First-principles data

Formula; Symmetry; Theory; Formation energy [eV/atom]
LaIrI; P4/nmm, tetragonal; r2SCAN+rVV10; -1.05
Tl₂Cd₂Te₃; P4₁2₁2, tetragonal; DFT-r2SCAN; -0.42